Simulation summary

Compound, Space group, observed, Method, Result
NiPtZn, Cm, -, r²SCAN, worst-axis resistivity scaling figure of merit ρ0 × λ 13.9 ×10⁻¹⁶ Ω m²; transport spin polarization Pt 57 %
monoclinic LaCuF₅, #15, -, HSE, maximum absolute site-projected moment within Cu spheres 0.82 Bohr magnetons
monoclinic CoTcCl₆, #12, -, r2SCAN+U+rVV10 shifted to the HSE06 gap, long-wavelength index of refraction 2.03; clamped-ion dielectric permittivity ε(∞) 4.14; refractive index n (λ = 589 nm) 2.13; optical anisotropy Δn in the long-wavelength limit 0.144; refractive-index anisotropy at 589 nm 0.173; V-number 12
tetragonal La₄In₂C, #141, -, r²SCAN, reflectance at 450 nm 52 %; reflectance at 550 nm 57 %; reflectance at 633 nm 58 %; reflectance at 650 nm 58 %
orthorhombic ScOF, #61, -, r²SCAN, energy above the hull (EAH) 27 meV atom⁻¹; cohesive energy 6.63 eV/atom; ρ_calc 3.95 g/cc
rhombohedral Sc₃MoRu₄, #166, -, r²SCAN, CIE 1976 lightness 81; CIELAB a* 0.00; CIE 1976 b* coordinate 2; chroma C* 2
Ba2SnSb2, Cmc21, -, r2SCAN+SOC, r2SCAN band gap with spin-orbit coupling 0.21 eV
tetragonal Ir₂ZrIn, #139, -, r²SCAN, electric field gradient Vzz at Zr -1.61 ×10²¹ V/m²; zirconium electric field gradient (EFG) asymmetry parameter 0.00; magnitude of the Zr quadrupole coupling constant 6.86 MHz; frequency of the uppermost Zr NQR line 2.06 MHz; electric field gradient Vzz at In 1.34 ×10²¹ V/m²; indium electric field gradient (EFG) asymmetry parameter 0.00
tetragonal CaZrSb, #129, -, r2SCAN+rVV10, N_3d(EF) of Ca in states/(eV·Ca atom) 0.073; N_4d(EF) of Zr in states/(eV·Zr atom) 0.64; N_5s(EF) of Sb in states/(eV·Sb atom) 0.002; N_5p(EF) of Sb in states/(eV·Sb atom) 0.026
In2Te3, I41md, "In2Te3 (α, F-43m): hole mass = 1.23 m_e; In2Te3 (α, cubic, F-43m): hole mass = 1.1 m_e", r2SCAN+rVV10, "m* of holes parallel to the (001) plane 0.57 m_e; c-axis hole mass mh,c 1.6 m_e"
hexagonal Hf₃O, #182, -, r²SCAN, per-atom electron population of the occupied Hf(5d) states 2.9; mean energy of the filled hafnium 5d states measured from the Fermi level -1.95 eV; per-atom electron population of the occupied O(2p) states 4.8; mean energy of the filled oxygen 2p states measured from the Fermi level -7.58 eV
NaCrP2Se6, C2, -, HSE, calculated Eg 1.9 eV
Ca2Pt4Zn5, Fmmm, -, r²SCAN, mean Bader effective charge QB of Ca 1.46 e; mean Bader effective charge QB of Pt -1.10 e; mean Bader effective charge QB of Zn 0.30 e
Au₃Zn [R1], -, -, r²SCAN, CIE 1976 lightness 86; CIELAB a* 6; CIE 1976 b* coordinate 9; chroma C* 11
alpha-CoI2, P-3m1, -, r2SCAN+U+rVV10 shifted to the HSE06 gap, no(589 nm) 2.46; real part of the refractive index for E ∥ c at 589 nm 2.38
monoclinic AgCoF₅, #12, -, r2SCAN+U shifted to the HSE06 gap, principal refractive index at 589 nm (axis inclined 51° to c) 1.60; index of refraction at 589 nm along a principal axis tilted 25° from a 1.85; refractive index along the b axis at 589 nm 2.15
monoclinic CsRb₂ScCl₆, #14, -, r2SCAN+rVV10, energy above the hull (EAH) 42 meV atom⁻¹; cohesive energy 3.88 eV/atom; ρ_calc 2.86 g/cc
monoclinic C₃H₄F₃NO, #14, -, r2SCAN+rVV10, m*h (24° off [101]) 1.6 m_e; m*h (4° off [101̄]) 12 m_e
CoRhAsO6, P-31c, -, r2SCAN+U, local magnetic moment on Co 2.73 Bohr magnetons; local magnetic moment on Rh 0.68 Bohr magnetons; local magnetic moment on O 0.20 Bohr magnetons
Mn15O28, P-1, -, r2SCAN+U, electron effective mass at 2° from the b axis 1.0 m_e; electron effective mass along a direction 9° from the reciprocal axis c* 7.3 m_e; electron eff. mass (11° off the (100) normal) 10 m_e
orthorhombic Pt₃Zn₂Ga, #65, -, r²SCAN, spectral extent of optical hyperbolicity 0.00 eV; interband ε2 averaged over 800–2500 nm 13
monoclinic Fe₁₀O₉F₁₁, #6, -, r2SCAN+U shifted to the HSE06 gap, calculated absorption onset relative to the band gap 0.05 eV; absorption threshold for vertical transitions at α = 10 μm⁻¹ 3.34 eV; absorption coefficient at 589 nm from direct transitions 0.043 per μm; photovoltaic efficiency limit of a 0.5 μm film from direct optical transitions 9.6 %
DyCuCd, P-62m, -, r²SCAN, elastic tensor component C11 121 GPa; elastic tensor component C12 52.1 GPa; elastic tensor component C13 70.1 GPa; elastic tensor component C33 97.9 GPa; elastic tensor component C44 47.8 GPa
orthorhombic Sr₅Rh₁₄B₁₀, #69, -, r²SCAN, unscreened Drude plasma energy 2.47 eV; lowest unscreened intraband plasma energy over electric-field directions 2.18 eV; lowest plasmon excitation energy 13.22 eV; percentage of solar radiation absorbed by an opaque slab 49 %; luminous transmittance of a 10 nm thick film 30 %; spectral extent of optical hyperbolicity 0.00 eV